Simulation summary

- non-crystalline HfO2 with 6.7 surface OH groups per square nanometer, HfCl4 adsorbed on a full inhibitor layer of pivalic acid (bound by tBuCOOH + OH* → C5H9O2* + H2O; 3.3 per nm²), 1.19 nm² periodic slab model: HSE06-D3(BJ)//r2SCAN+rVV10 (remark: not checked against measurements; it binds more strongly between the inhibitors; one patch of a glass that a learned potential made) molecular adsorption energy (negative if bound) -0.55 eV
- (2×1)-reconstructed Si0.5Ge0.5(100) with each dimer atom capped by one H, reaction Si-H* + MoF6 → Si-MoF5* + HF, 1.22 nm² periodic slab model: HSE06-D3(BJ)//r2SCAN+rVV10 (remark: not checked against measurements; one random arrangement of the alloy) ΔE_rxn (separated reactants → separated products) -0.07 eV
- non-crystalline SiO2 with 4.1 surface OH groups per square nanometer, reaction [C6H5O]* + HfCl4 → Cl* + [C6H5O]HfCl3 at a full inhibitor layer of phenol (bound by phenol + OH* → C6H5O* + H2O; 4.1 per nm²), less one molecule per cell,, surface cell area 1.45 nm², p = 10 Pa: transition-state theory on HSE06-D3(BJ)//r2SCAN+rVV10 (remark: not checked against measurements; an unconfirmed saddle; one patch of a glass that a learned potential made; the slab has a lower form; with estimated vibrations) log10 of the net rate per site in s⁻¹ at 150 °C, ignoring competing reactions -10.0, log10 of the net rate per site in s⁻¹ at 250 °C, ignoring competing reactions -8.3, log10 of the net rate per site in s⁻¹ at 350 °C, ignoring competing reactions -7.1
- clean Ru(0001), reaction [C6H17N2Si]* + HfCp2Me2 → Me* + [C6H17N2Si]Hf(C5H5)2Me* (HfCp2Me2 = bis(cyclopentadienyl)dimethylhafnium) at a full inhibitor layer of bis(dimethylamino)dimethylsilane (bound by SiMe2(NMe2)2 → SiC6H17N2* + ½ H2; 1.9 per nm²), less one molecule per cell,, 1.57 nm² periodic slab model: optB88-vdW//r2SCAN+rVV10 (remark: not checked against measurements) ΔE_rxn (separated reactants → adsorbed products) 0.27 eV
- clean W(110), dichlorobis(cyclopentadienyl)hafnium adsorbed on a full inhibitor layer of aniline (bound by aniline → C6H6N* + ½ H2; 2.7 per nm²), less one molecule per cell,, surface cell area 1.48 nm², p = 10 Pa: transition-state theory on rev-vdW-DF2//r2SCAN+rVV10 (remark: not checked against measurements; with estimated vibrations) lg θeq for molecular adsorption at 250 °C, with no reactions considered -2.5
- amorphous Si3N4 with 4.3 NH2 and 4.3 NH per nm², reaction C4H11O3Si* + H2O → Si(nBu)(OH)3 + OH* at a full inhibitor layer of butyltrihydroxysilane (bound by Si(nBu)(OH)3 + NH2* → SiC4H11O3* + NH3; 3.4 per nm²), 1.16 nm² cell: rev-vdW-DF2//r2SCAN+rVV10 (remark: r2SCAN+rVV10 missed its lab check on layers' densities and losses; its edge-sharing tetrahedra may be unusually reactive; one patch of a glass that a learned potential made; the slab has a lower form) activation barrier from the adsorbed state 1.68 eV, energy of the transition state with respect to the separated reactants 1.20 eV, ΔE_rxn (separated reactants → adsorbed products) 0.17 eV, ΔE_rxn (separated reactants → separated products) 1.24 eV, gaseous product desorption energy 1.07 eV
- clean Cu(111), reaction Ru(EtCp)2 → C14H17Ru* + H* (by C-H scission; Ru(EtCp)2 = bis(ethylcyclopentadienyl)ruthenium) at a full inhibitor layer of p-toluidine (bound by toluidine → C7H8N* + ½ H2; 4.0 per nm²), surface cell area 1.48 nm², p = 10 Pa: transition-state theory on optB88-vdW//r2SCAN+rVV10 (remark: not checked against measurements; assumes that the H is carried off; with estimated vibrations) log10 of the net rate per site in s⁻¹ at 150 °C, ignoring competing reactions -21.0, log10 of the net rate per site in s⁻¹ at 250 °C, ignoring competing reactions -17.1, log10 of the net rate per site in s⁻¹ at 350 °C, ignoring competing reactions -14.4
- Co native oxide surface model: wurtzite CoO(0001), 5.7 OH/nm², all bridging, tetrakis(dimethylamido)hafnium adsorbed on a full inhibitor layer of butylphosphonic acid (bound by BuPO3H2 → PC4H10O3* + H*; 2.8 per nm²), less one molecule per cell,, 1.40 nm² periodic slab model: rev-vdW-DF2//r2SCAN+rVV10 (remark: not checked against measurements; includes a rearrangement of the surface; this method nearly closes the oxide's gap) molecular adsorption energy (negative if bound) -1.08 eV
- Cl-capped silicon (100)-(2×1) surface, one Cl on each atom of the dimers, MoCl5 adsorbed, 1.18 nm² periodic slab model: r2SCAN+rVV10 closest Cl···Cl contact between the adsorbed molecule and the surface 3.60 angstrom
- amorphous MoO3 with an OH density of 4.1 nm⁻², as a model of native Mo oxide, reaction O-H* + Hf(MeCp)2Me2 → O-Hf(MeCp)2Me* + CH4 (Hf(MeCp)2Me2 = dimethylbis(methylcyclopentadienyl)hafnium), 1.46 nm² periodic slab model: rev-vdW-DF2//r2SCAN+rVV10 (remark: not checked against measurements; one patch of a glass that a learned potential made) ΔE_rxn (separated reactants → separated products) -2.80 eV
- clean TiN(100) versus NH2/NH-terminated amorphous Si3N4 (4.3 and 4.3 nm⁻², respectively), initial uptake of bis(acetylacetonato)dicarbonylruthenium with no inhibitor, under 10 Pa of precursor: transition-state theory on optB88-vdW//r2SCAN+rVV10 (no better than guessing on published processes) (remark: r2SCAN+rVV10 missed its lab check on sticking probabilities; first steps on ideal surfaces, not a film's selectivity; one patch of a glass that a learned potential made; the slab has a lower form; this approach missed its lab check on selectivity; uptake on Si3N4 may be too low; uptake on TiN(100) may be too high) decades of uptake selectivity, TiN(100) over Si3N4, at 150 °C 11.7, decades of uptake selectivity, TiN(100) over Si3N4, at 250 °C 10.1, decades of uptake selectivity, TiN(100) over Si3N4, at 350 °C 9.0
- amorphous InGaZnO4 with 6.9 OH per nm², reaction O-H* + MoOCl4 → O-MoOCl3* + HCl, 1.16 nm² cell: optB88-vdW//r2SCAN+rVV10 (remark: r2SCAN+rVV10 missed its lab check on barriers; a higher saddle may lie on the way; an unconfirmed saddle; includes a rearrangement of the surface; one patch of a glass that a learned potential made; the adsorbed molecule has a nearly broken bond; the slab has a lower form) activation barrier from the adsorbed state 1.68 eV
- TiN(100) (clean surface), RuO4 adsorbed on a full inhibitor layer of octylphosphonic acid (bound by OctPO3H2 → PC8H18O3* + ½ H2; 5.0 per nm²), less one molecule per cell,, surface cell area 1.78 nm², p = 10 Pa: transition-state theory on optB88-vdW//r2SCAN+rVV10 (remark: not checked against measurements; its electronic state is in doubt; with estimated vibrations) lg θeq for molecular adsorption at 250 °C, with no reactions considered 0.0
- bare Mo(110), MoO2Cl2 adsorbed on a full inhibitor layer of (dimethylamino)dimethyl(3,3,3-trifluoropropyl)silane (bound by SiMe2(C2H4CF3)(NMe2) → SiC7H15NF3* + ½ H2; 2.0 per nm²), less one molecule per cell,, 1.54 nm² cell, gas at 10 Pa: transition-state theory on r2SCAN+rVV10 (remark: not checked against measurements; with estimated vibrations) lg θeq for molecular adsorption at 400 °C, with no reactions considered 0.0
- hydroxylated rutile SnO2(110) carrying 4.7 terminal OH per nm² and 4.7 bridging OH per nm², reaction Ru(tmm)(CO)3 → Ru(tmm)(CO)2* + CO (Ru(tmm)(CO)3 = tricarbonyl(trimethylenemethane)ruthenium) at a full inhibitor layer of (dimethylamino)trimethylsilane (bound by SiMe3(NMe2) + H* → SiC3H9* + C2H7N; 2.3 per nm²), 1.29 nm² periodic slab model: optB88-vdW//r2SCAN+rVV10 (remark: not checked against measurements; from a constrained structure, not a true saddle; sensitive to the slab's thickness) energy of the transition state with respect to the separated reactants 3.74 eV, activation barrier from the adsorbed state 4.26 eV, shift of the transition-state energy by the inhibitor, inhibited less uninhibited surface, each at its best site 2.86 eV
- H-capped germanium (100)-(2×1) surface, one H on each atom of the dimers, reaction Ge-H* + PH2(tBu) → Ge-PH(tBu)* + H2 (PH2(tBu) = (tert-butyl)phosphine), 1.28 nm² periodic slab model: r2SCAN+rVV10 (remark: this method missed its lab check on barriers) activation barrier from the adsorbed state 1.90 eV, energy of the transition state with respect to the separated reactants 1.55 eV